Computed values

interstitial H near the Al2O3/GaN(0001) interface, z = 5.1 Å into the a-Al2O3 from interface 1, GaN Ga face (0001) against amorphous Al2O3, coordination 1 O (q = +1) and 1 Al (q = -1) by hybrid DFT (HSE06) (remark: one site in one model; includes a wider rearrangement of the stack; this method missed its lab check) -> thermodynamic charge transition level ε(+1/-1) referenced to the GaN valence band maximum 3.14 eV, trap level (+1/-1) below EC of GaN 0.07 eV, (+1/-1) charge transition level above the a-Al2O3 VBM 4.09 eV, Ec − E(+1/-1), amorphous Al2O3 1.34 eV